Relaxed structures from a DFT study of interstitial H near the interface of Al2O3 on In-terminated InP(001)

They can include metastable forms and reference structures, such as a clean host or a free molecule. Learned potentials proposed many of the starting structures, and made any amorphous part.

A periodic cell (Al58H3In56O98P48, charge -1), relaxed in r2SCAN:
263
Lattice="11.8136 0 0 0 11.8136 0 0.3338 0.4991 31.6408" pbc="T T T"
O 7.935 10.871 0.014
In 9.062 3.048 0.196
In 11.494 6.277 0.196
In 6.115 0.058 0.377
In 2.776 3.497 0.352
In 9.002 9.333 0.904
In 2.933 9.089 0.995
H 6.439 7.396 1.44
P 4.44 5.048 1.595
P 7.361 1.85 1.696
P 1.486 1.784 1.787
P 10.272 4.682 1.767
P 1.288 7.483 1.883
P 10.649 10.909 1.897
P 4.512 10.728 2.004
P 7.391 7.978 2.303
In 5.766 3.439 3.044
In 8.915 0.417 3.225
In 11.833 3.262 3.234
In 2.952 6.105 3.295
In 8.799 6.105 3.299
In 11.82 9.197 3.341
In 2.923 0.429 3.35
In 5.851 9.374 3.693
P 4.483 1.894 4.728
P 10.3 7.675 4.749
P 10.33 1.869 4.785
P 1.445 4.718 4.81
P 7.285 4.691 4.753
P 4.323 7.709 4.845
P 1.52 10.657 4.812
P 7.489 10.847 4.898
In 11.805 0.338 6.211
In 2.965 3.275 6.24
In 8.826 3.301 6.243
In 5.885 6.239 6.225
In 11.799 6.239 6.236
In 8.884 9.19 6.248
In 5.916 0.457 6.285
In 2.932 9.204 6.337
P 1.486 1.791 7.716
P 4.433 4.754 7.73
P 10.322 4.765 7.725
P 7.38 7.714 7.706
P 4.459 10.706 7.734
P 10.361 10.663 7.726
P 7.402 1.856 7.801
P 1.449 7.702 7.761
In 2.956 0.331 9.204
In 8.881 0.316 9.195
In 5.908 3.323 9.233
In 11.815 3.271 9.169
In 2.956 6.221 9.185
In 8.863 6.251 9.184
In 5.916 9.194 9.183
In 11.803 9.188 9.215
P 4.439 1.808 10.679
P 10.372 1.781 10.676
P 1.467 4.758 10.66
P 7.411 4.786 10.691
P 4.46 7.676 10.659
P 10.35 7.69 10.693
P 7.41 10.641 10.671
P 1.472 10.663 10.68
In 5.954 0.34 12.118
In 2.945 3.288 12.114
In 8.906 3.29 12.112
In 2.935 9.129 12.079
In 8.87 9.156 12.147
In 11.819 0.302 12.186
In 5.945 6.241 12.177
In 11.823 6.208 12.172
P 4.444 10.602 13.483
P 1.473 1.845 13.614
P 7.443 1.83 13.582
P 4.451 4.723 13.601
P 1.492 7.698 13.642
P 10.318 10.617 13.649
P 10.376 4.704 13.661
P 7.472 7.655 13.678
In 3.009 0.302 14.908
In 5.961 9.235 14.981
In 8.892 0.368 15.09
In 5.917 3.235 15.071
In 2.971 6.176 15.063
In 11.74 9.08 15.13
In 11.817 3.245 15.198
In 8.926 6.128 15.191
P 4.633 1.506 16.436
P 4.596 7.631 16.443
P 1.398 10.78 16.37
P 7.272 10.809 16.483
P 7.408 4.608 16.647
P 1.552 4.74 16.605
P 10.394 1.695 16.684
P 10.483 7.485 16.752
In 2.953 9.156 17.441
In 8.807 9.15 17.543
In 3.034 2.96 17.637
In 6.296 6.465 17.96
In 0.309 0.439 18.19
In 8.825 3.031 18.189
In 6.038 0.367 18.448
O 1.486 7.965 18.351
In 0.46 6.182 18.475
O 7.286 8.13 18.596
O 1.508 2.029 18.759
O 7.789 1.401 19.127
O 4.435 3.302 19.134
H 9.575 4.13 19.297
O 2.653 10.156 19.311
O 8.609 10.245 19.372
O 4.295 0.663 19.723
O 3.36 5.97 19.657
Al 1.299 9 19.746
O 5.611 10.233 19.815
O 0.695 4.583 19.898
Al 7.122 9.3 19.929
Al 4.583 4.804 19.984
O 6.054 5.814 19.953
O 11.397 9.32 19.987
O 11.539 11.765 20.112
Al 1.1 2.902 20.22
Al 10.092 10.649 20.332
Al 3.963 10.83 20.318
O 11.709 6.921 20.617
Al 4.354 2.208 20.718
Al 7.949 1.382 20.939
O 11.377 2.448 20.954
O 6.229 2.136 21.091
Al 3.063 6.78 21.137
O 2.242 8.299 21.087
O 2.575 2.902 21.207
O 9.512 0.425 21.332
Al 0.424 5.469 21.389
O 7.136 8.214 21.377
Al 6.176 6.693 21.53
Al 10.942 8.318 21.492
O 4.732 3.979 21.564
O 9.544 9.538 21.617
O 8.506 3.029 21.672
Al 11.344 0.799 21.824
O 3.174 10.598 21.983
Al 10.234 3.232 22.1
Al 6.663 3.633 22.1
O 2.089 5.614 22.124
O 4.515 6.875 22.13
O 7.271 11.891 22.086
O 4.247 1.125 22.297
O 10.903 4.854 22.383
O 1.232 0.859 22.52
O 6.884 5.397 22.522
Al 3.039 4.035 22.576
O 9.842 7.356 22.611
Al 2.137 9.213 22.624
Al 8.444 8.533 22.675
O 0.317 9.027 22.668
Al 5.923 1.013 22.764
Al 8.915 11.455 22.99
Al 2.84 12.085 22.973
O 10.81 11.426 23.23
O 10.961 2.209 23.366
O 6.45 2.619 23.537
Al 10.221 5.992 23.634
O 1.581 3.677 23.742
O 2.854 8.051 23.78
Al 1.041 1.98 23.942
O 4.121 4.69 23.858
O 8.501 9.933 23.865
Al 3.787 6.508 23.978
O 7.582 7.645 23.997
Al 11.743 10.179 23.989
O 8.759 1.083 24.096
Al 7.192 5.96 24.221
O 1.764 10.29 24.23
O 8.899 5.12 24.363
O 2.775 1.194 24.507
O 6.091 12.178 24.524
O 11.702 6.304 24.578
Al 7.255 1.679 24.771
Al 1.16 5.045 24.87
O 5.287 6.779 24.856
Al 10.271 1.533 25.015
Al 2.381 8.933 25.249
Al 8.139 8.88 25.289
O 12.052 1.321 25.361
Al 5.019 4.489 25.372
O 6.764 4.684 25.37
O 2.599 5.894 25.39
O 10.971 9.486 25.407
O 6.325 9.494 25.549
O 9.432 7.493 25.716
Al 8.517 4.038 25.792
O 10.207 3.225 25.865
Al 11.357 7.702 25.867
Al 3.662 1.34 26.04
Al 6.018 11.166 25.989
O 4.614 2.885 26.095
Al 5.379 8.1 26.061
O 7.79 2.425 26.219
O 1.025 4.211 26.433
O 1.232 8.252 26.368
O 3.711 8.713 26.352
O 9.711 12.151 26.367
O 4.516 11.734 26.689
O 8.564 9.617 26.898
Al 10.242 10.428 26.899
Al 0.724 0.901 26.975
O 4.522 5.244 27.005
Al 11.374 3.527 27.198
Al 2.616 5.026 27.155
O 11.103 6.495 27.2
Al 9.337 6.561 27.213
O 6.598 7.373 27.179
O 12.038 11.098 27.23
O 2.365 1.384 27.276
O 8.739 4.922 27.327
O 6.891 12 27.322
Al 8.436 1.096 27.459
Al 2.578 8.026 27.747
Al 4.849 3.552 27.864
O 11.511 1.933 27.98
O 1.907 6.361 28.116
Al 5.63 6.219 28.234
Al 7.616 8.734 28.245
O 3.098 3.722 28.339
O 10.786 9.365 28.439
O 6.298 4.463 28.513
O 4.158 7.462 28.479
Al 5.352 12.062 28.491
O 4.879 1.98 28.595
O 8.87 2.454 28.601
Al 12.066 6.079 28.587
O 8.843 7.371 28.643
O 6.05 9.602 28.591
Al 8.047 4.013 28.733
O 11.67 4.365 28.785
Al 0.359 10.351 28.803
Al 3.053 1.869 28.913
O 1.956 9.466 28.853
O 9.193 11.909 28.891
Al 10.473 1.287 29.321
O 3.664 11.866 29.294
Al 5.158 8.442 29.557
Al 9.98 8.334 29.687
O 6.169 7.003 29.811
O 11.435 7.061 29.833
O 8.406 9.416 29.773
Al 8.013 11.102 29.925
O 11.69 11.729 29.863
Al 3.002 10.433 29.954
O 6.436 11.961 29.964
O 1.735 2.12 30.105
Al 0.567 3.461 30.168
O 8.495 4.572 30.308
O 10.915 2.442 30.717
O 4.145 9.288 30.698
H 4.22 3.144 30.928
O 1.227 4.753 31.182
In 7.464 6.23 31.359
O 2.088 10.831 31.399
O 10.319 8.426 31.455
In 0.817 0.672 31.618

A periodic cell (Al58H3In56O98P48, charge -1), relaxed in r2SCAN:
263
Lattice="11.8136 0 0 0 11.8136 0 0.3338 0.4991 31.6408" pbc="T T T"
In 6.703 5.37 0.006
In 8.995 3.102 0.23
In 11.518 6.19 0.266
In 6.048 0.021 0.4
In 2.708 3.42 0.396
In 2.884 9.131 1.013
In 8.924 9.2 0.99
P 7.351 1.785 1.69
P 4.324 4.963 1.661
P 1.421 1.722 1.818
P 10.232 4.66 1.828
P 7.171 7.599 1.798
P 10.559 10.855 1.846
P 1.283 7.482 1.892
P 4.478 10.712 2.047
In 5.76 3.376 3.049
In 8.859 0.338 3.241
In 8.697 6.184 3.233
In 11.768 3.211 3.264
In 11.763 9.177 3.323
In 2.89 0.387 3.384
In 2.877 6.087 3.352
In 5.953 9.099 3.405
P 4.458 1.854 4.737
P 7.279 4.67 4.724
P 10.26 7.641 4.732
P 10.28 1.792 4.793
P 1.387 4.659 4.836
P 4.341 7.666 4.798
P 1.472 10.612 4.812
P 7.411 10.676 4.793
In 5.898 0.337 6.21
In 11.77 0.288 6.223
In 2.942 3.235 6.247
In 8.787 3.261 6.222
In 5.857 6.182 6.204
In 11.743 6.198 6.23
In 8.847 9.145 6.226
In 2.937 9.152 6.287
P 1.461 1.746 7.717
P 7.363 1.773 7.747
P 4.412 4.713 7.731
P 10.281 4.715 7.724
P 1.436 7.66 7.727
P 7.354 7.662 7.695
P 10.322 10.61 7.723
P 4.433 10.653 7.719
In 2.939 0.284 9.189
In 8.852 0.279 9.178
In 11.791 3.235 9.159
In 5.895 3.256 9.198
In 2.932 6.187 9.17
In 8.832 6.208 9.178
In 5.896 9.148 9.164
In 11.791 9.141 9.189
P 10.348 1.74 10.667
P 4.423 1.764 10.669
P 1.448 4.722 10.653
P 7.384 4.729 10.679
P 4.44 7.638 10.653
P 10.335 7.649 10.679
P 1.453 10.619 10.67
P 7.388 10.601 10.662
In 5.941 0.304 12.108
In 2.934 3.253 12.097
In 8.892 3.255 12.103
In 2.923 9.096 12.07
In 8.859 9.121 12.129
In 11.804 0.266 12.17
In 5.93 6.199 12.159
In 11.81 6.177 12.161
P 4.432 10.57 13.484
P 1.463 1.81 13.603
P 7.433 1.794 13.581
P 4.438 4.688 13.596
P 1.48 7.667 13.639
P 10.305 10.583 13.643
P 10.364 4.672 13.655
P 7.46 7.62 13.667
In 3 0.275 14.903
In 5.958 9.206 14.972
In 8.889 0.338 15.084
In 5.911 3.208 15.062
In 2.966 6.15 15.054
In 11.735 9.057 15.122
In 11.816 3.219 15.183
In 8.917 6.099 15.18
P 4.627 1.483 16.436
P 4.59 7.609 16.441
P 1.389 10.758 16.375
P 7.269 10.782 16.484
P 7.398 4.588 16.647
P 1.546 4.718 16.602
P 10.394 1.673 16.678
P 10.474 7.462 16.75
In 2.95 9.137 17.438
In 8.808 9.133 17.548
In 3.041 2.95 17.633
In 6.3 6.458 17.954
In 0.317 0.439 18.187
In 8.832 3.02 18.172
In 6.046 0.36 18.438
O 1.493 7.943 18.369
In 0.44 6.173 18.455
O 7.29 8.116 18.614
O 1.523 2.021 18.772
O 7.801 1.389 19.126
O 4.444 3.294 19.137
H 9.593 4.111 19.284
O 2.664 10.142 19.314
O 8.627 10.225 19.387
O 4.311 0.656 19.732
O 3.405 5.978 19.659
Al 1.311 8.987 19.755
O 5.621 10.22 19.834
O 0.724 4.592 19.901
Al 7.132 9.293 19.939
Al 4.612 4.796 19.98
O 6.086 5.802 19.959
O 11.412 9.32 20.011
O 11.555 11.763 20.117
Al 1.123 2.907 20.225
Al 10.109 10.644 20.339
Al 3.974 10.822 20.318
O 11.726 6.93 20.642
Al 4.368 2.204 20.717
Al 7.971 1.378 20.934
O 11.402 2.452 20.965
O 6.249 2.127 21.093
Al 3.098 6.79 21.13
O 2.265 8.303 21.101
O 2.597 2.914 21.218
O 9.534 0.427 21.336
Al 0.463 5.478 21.39
O 7.162 8.211 21.397
Al 6.204 6.688 21.526
Al 10.962 8.324 21.516
O 4.768 3.981 21.565
O 8.53 3.029 21.669
O 9.564 9.552 21.65
Al 11.366 0.797 21.817
O 3.188 10.614 21.99
Al 10.258 3.236 22.106
Al 6.687 3.632 22.089
O 2.128 5.63 22.129
O 4.547 6.901 22.138
O 7.296 11.89 22.094
O 4.265 1.138 22.307
O 10.944 4.856 22.386
O 1.244 0.868 22.53
O 6.93 5.399 22.518
Al 3.072 4.044 22.587
O 9.856 7.36 22.639
Al 2.16 9.229 22.629
Al 8.459 8.536 22.694
O 0.342 9.033 22.692
Al 5.945 1.024 22.751
Al 8.94 11.448 22.99
Al 2.855 12.106 22.984
O 10.831 11.432 23.237
O 10.975 2.224 23.386
O 6.489 2.625 23.531
Al 10.28 5.991 23.636
O 1.601 3.692 23.75
O 4.156 4.732 23.844
O 2.885 8.082 23.797
Al 1.043 1.995 23.949
Al 3.803 6.536 23.948
O 8.511 9.933 23.889
O 7.592 7.644 24.038
Al 11.774 10.198 24
O 8.787 1.066 24.113
Al 7.314 5.928 24.195
O 1.794 10.322 24.237
O 8.966 5.099 24.366
O 2.783 1.25 24.505
O 6.108 12.188 24.515
O 11.749 6.323 24.583
Al 7.282 1.681 24.76
Al 1.19 5.048 24.881
O 5.259 6.764 24.92
Al 10.285 1.531 25.038
Al 8.175 8.885 25.31
Al 2.417 8.973 25.262
O 12.063 1.318 25.375
Al 5.04 4.664 25.394
O 6.809 4.727 25.383
O 2.636 5.89 25.4
O 11.001 9.498 25.418
O 6.34 9.521 25.629
O 9.478 7.485 25.741
Al 8.538 4.022 25.811
O 10.22 3.216 25.882
Al 11.418 7.72 25.877
Al 3.644 1.473 26.041
Al 5.98 11.213 25.983
O 4.582 3.038 26.105
Al 5.394 8.102 26.085
O 7.789 2.414 26.224
O 1.28 8.288 26.381
O 3.75 8.771 26.37
O 9.711 12.145 26.412
O 1.032 4.245 26.454
O 4.497 11.849 26.677
O 8.621 9.605 26.929
Al 10.297 10.435 26.913
Al 0.721 0.933 27.006
Al 2.65 5.086 27.146
O 4.566 5.371 27.082
Al 11.387 3.527 27.219
Al 9.445 6.518 27.217
O 11.2 6.508 27.215
O 12.068 11.115 27.248
O 2.345 1.496 27.277
O 8.789 4.911 27.333
O 6.629 7.447 27.256
O 6.847 11.999 27.345
Al 8.406 1.077 27.492
Al 2.643 8.108 27.791
Al 4.856 3.676 27.88
O 11.464 1.928 28.002
O 2.008 6.428 28.13
Al 7.755 8.636 28.202
Al 5.675 6.291 28.34
O 3.098 3.824 28.359
O 4.273 7.642 28.531
O 10.851 9.352 28.456
Al 5.303 12.246 28.48
O 4.842 2.11 28.586
O 8.844 2.44 28.627
O 6.339 4.532 28.562
Al 0.365 6.064 28.593
O 8.969 7.349 28.645
Al 8.1 4.053 28.783
O 11.691 4.377 28.791
Al 0.39 10.386 28.832
Al 3.017 1.988 28.924
O 2.002 9.528 28.862
O 6.442 9.654 28.96
O 9.059 11.856 28.951
Al 10.38 1.269 29.347
O 3.641 11.957 29.264
Al 10.216 8.213 29.705
Al 5.274 8.517 29.701
Al 7.731 10.998 29.83
O 6.22 7.032 29.942
O 11.622 7.058 29.856
O 8.631 9.331 29.857
O 11.631 11.738 29.863
O 6.344 12.132 29.948
Al 3.03 10.52 29.967
O 1.685 2.149 30.099
Al 0.491 3.453 30.205
O 8.646 4.692 30.283
H 8.099 8.833 30.5
O 10.855 2.429 30.734
O 4.2 9.416 30.72
H 4.144 3.107 30.927
O 1.18 4.733 31.215
O 2.056 10.865 31.376
O 10.35 8.32 31.489
In 0.74 0.673 31.633
O 7.935 11.01 31.603

A periodic cell (Al58H3In56O98P48, net moment 1 μB), relaxed in r2SCAN:
263
Lattice="11.8136 0 0 0 11.8136 0 0.3338 0.4991 31.6408" pbc="T T T"
In 0.439 0.119 0.012
O 7.837 10.738 0.078
In 9.025 3.054 0.188
In 2.672 3.243 0.221
In 11.541 6.096 0.177
In 6.05 11.805 0.399
In 2.911 9.079 0.983
In 8.784 9.092 0.955
H 4.97 5.535 1.11
P 7.373 1.773 1.661
P 1.436 1.681 1.812
P 10.228 4.643 1.786
P 1.287 7.429 1.832
P 10.552 10.681 1.77
P 4.178 4.644 1.876
P 7.078 7.491 1.866
P 4.496 10.664 2.034
In 8.917 0.268 3.163
In 11.769 3.186 3.242
In 5.899 3.259 3.193
In 8.733 6.16 3.254
In 11.792 9.12 3.32
In 2.917 0.342 3.377
In 2.849 6.14 3.413
In 5.921 9.091 3.472
P 10.299 1.738 4.747
P 10.292 7.603 4.733
P 4.475 1.79 4.761
P 1.403 4.617 4.814
P 7.341 4.66 4.77
P 4.337 7.641 4.845
P 1.491 10.574 4.793
P 7.452 10.66 4.762
In 5.938 0.286 6.233
In 11.791 0.255 6.213
In 8.837 3.198 6.238
In 5.876 6.152 6.243
In 11.768 6.156 6.242
In 8.873 9.123 6.222
In 2.961 3.205 6.259
In 2.925 9.138 6.325
P 1.477 1.712 7.704
P 7.39 1.738 7.75
P 4.426 4.679 7.735
P 10.313 4.672 7.721
P 1.442 7.625 7.735
P 7.379 7.646 7.689
P 4.456 10.619 7.722
P 10.344 10.585 7.712
In 8.881 0.248 9.191
In 2.962 0.261 9.194
In 5.919 3.225 9.208
In 11.821 3.2 9.175
In 2.951 6.162 9.185
In 8.859 6.179 9.175
In 5.919 9.119 9.182
In 11.802 9.116 9.201
P 4.441 1.741 10.666
P 10.37 1.714 10.667
P 1.469 4.697 10.653
P 7.407 4.708 10.667
P 4.46 7.612 10.653
P 10.35 7.622 10.676
P 1.472 10.597 10.66
P 7.409 10.577 10.662
In 5.961 0.283 12.115
In 2.958 3.232 12.107
In 8.914 3.236 12.105
In 2.943 9.078 12.073
In 8.879 9.098 12.137
In 11.83 0.244 12.178
In 5.955 6.175 12.165
In 11.83 6.155 12.167
P 4.449 10.554 13.478
P 1.482 1.794 13.601
P 7.449 1.781 13.573
P 4.46 4.67 13.594
P 1.498 7.651 13.632
P 10.327 10.564 13.636
P 10.382 4.654 13.651
P 7.478 7.601 13.663
In 3.022 0.263 14.905
In 5.979 9.193 14.971
In 8.909 0.324 15.079
In 5.932 3.193 15.069
In 2.987 6.137 15.053
In 11.757 9.042 15.125
In 11.833 3.205 15.188
In 8.941 6.087 15.183
P 4.642 1.473 16.437
P 4.609 7.597 16.433
P 1.409 10.749 16.367
P 7.284 10.777 16.472
P 7.42 4.578 16.641
P 1.563 4.709 16.596
P 10.408 1.658 16.672
P 10.494 7.454 16.745
In 2.977 9.133 17.434
In 8.829 9.132 17.535
In 3.055 2.942 17.636
In 6.322 6.449 17.949
In 0.338 0.428 18.184
In 8.846 3.007 18.172
In 6.056 0.353 18.445
O 1.509 7.95 18.352
In 0.476 6.171 18.458
O 7.303 8.119 18.591
O 1.525 2.024 18.765
O 7.799 1.395 19.131
O 4.451 3.302 19.135
H 9.61 4.098 19.279
O 2.679 10.149 19.301
O 8.633 10.239 19.362
O 4.319 0.667 19.736
O 3.386 5.977 19.652
Al 1.323 8.994 19.74
O 5.635 10.237 19.808
O 0.717 4.592 19.898
O 6.079 5.812 19.949
Al 7.143 9.298 19.915
Al 4.605 4.807 19.976
O 11.426 9.332 19.983
O 11.557 11.776 20.112
Al 1.122 2.91 20.22
Al 10.113 10.654 20.322
Al 3.982 10.832 20.311
O 11.739 6.938 20.623
Al 4.374 2.215 20.72
Al 7.966 1.398 20.939
O 11.403 2.46 20.968
O 6.249 2.152 21.101
Al 3.089 6.791 21.127
O 2.272 8.312 21.089
O 2.593 2.916 21.213
O 9.531 0.44 21.332
Al 0.453 5.485 21.386
O 7.163 8.223 21.371
Al 6.201 6.703 21.515
Al 10.972 8.334 21.491
O 4.754 3.996 21.564
O 9.576 9.549 21.612
O 8.529 3.046 21.674
Al 11.368 0.805 21.809
O 3.195 10.621 21.981
Al 10.257 3.251 22.101
Al 6.688 3.654 22.097
O 2.118 5.633 22.127
O 4.541 6.894 22.126
O 7.296 11.922 22.109
O 4.267 1.153 22.315
O 10.933 4.872 22.387
O 1.248 0.879 22.532
O 6.912 5.419 22.521
Al 3.068 4.051 22.575
O 9.87 7.377 22.62
Al 2.169 9.233 22.619
Al 8.471 8.554 22.664
O 0.349 9.049 22.672
Al 5.944 1.046 22.773
Al 8.941 11.491 22.993
Al 2.859 12.107 22.981
O 10.836 11.455 23.23
O 10.976 2.252 23.39
O 6.482 2.652 23.545
Al 10.254 6.011 23.631
O 1.609 3.704 23.753
O 2.892 8.08 23.786
Al 1.05 2.012 23.941
O 4.149 4.718 23.855
O 8.531 9.961 23.853
Al 3.819 6.533 23.952
O 7.603 7.678 24
Al 11.78 10.212 23.978
O 8.787 1.099 24.129
Al 7.225 5.986 24.211
O 1.8 10.317 24.232
O 8.928 5.157 24.377
O 6.107 0.405 24.544
O 2.79 1.22 24.52
O 11.726 6.332 24.595
Al 7.28 1.713 24.782
Al 1.192 5.074 24.871
O 5.313 6.797 24.852
Al 10.289 1.59 25.036
Al 8.171 8.92 25.269
Al 2.419 8.96 25.252
O 12.068 1.389 25.383
Al 5.04 4.551 25.376
O 6.789 4.729 25.381
O 2.634 5.917 25.395
O 11.005 9.534 25.406
O 6.354 9.536 25.557
O 9.462 7.544 25.712
Al 8.525 4.082 25.806
O 10.216 3.277 25.894
Al 11.392 7.748 25.859
Al 3.686 1.39 26.041
Al 5.417 8.127 26.035
Al 6.04 11.209 26.006
O 4.626 2.947 26.11
O 7.805 2.468 26.233
O 1.267 8.292 26.374
O 3.751 8.721 26.366
O 9.74 12.225 26.428
O 1.042 4.267 26.453
O 4.539 11.786 26.711
O 8.601 9.666 26.878
Al 10.277 10.486 26.873
Al 0.747 0.971 26.987
O 4.557 5.303 27.026
Al 11.385 3.6 27.207
Al 2.647 5.071 27.151
Al 9.359 6.607 27.193
O 11.124 6.581 27.23
O 6.616 7.432 27.196
O 12.07 11.16 27.215
O 2.39 1.441 27.289
O 8.751 4.981 27.337
O 6.916 12.047 27.34
Al 8.437 1.176 27.499
Al 2.634 8.064 27.757
Al 4.877 3.616 27.875
O 11.552 2.015 28.024
O 1.954 6.407 28.121
Al 7.627 8.814 28.2
Al 5.654 6.286 28.268
O 3.123 3.778 28.356
O 10.823 9.426 28.433
O 4.206 7.497 28.547
Al 5.375 12.12 28.495
O 4.909 2.041 28.603
O 8.847 2.551 28.649
O 6.312 4.545 28.568
Al 12.112 6.171 28.595
O 8.854 7.391 28.647
O 6.071 9.68 28.586
Al 8.063 4.123 28.773
O 11.653 4.462 28.797
O 2.012 9.52 28.83
Al 0.417 10.394 28.768
Al 3.081 1.922 28.913
O 9.182 12 28.963
Al 10.502 1.315 29.332
O 3.683 11.936 29.319
Al 10.012 8.369 29.627
Al 5.207 8.526 29.575
O 8.445 9.474 29.704
O 11.732 11.769 29.836
O 6.264 7.116 29.855
O 11.59 7.229 29.857
Al 3.033 10.487 29.954
Al 8.011 11.139 29.957
O 6.445 12.013 29.976
O 1.778 2.196 30.142
Al 0.528 3.468 30.122
O 8.562 4.768 30.337
O 10.906 2.467 30.718
O 4.183 9.358 30.706
H 4.333 3.172 30.891
In 7.898 6.674 31.135
O 1.204 4.737 31.167
O 9.84 8.001 31.389
O 2.072 10.818 31.384
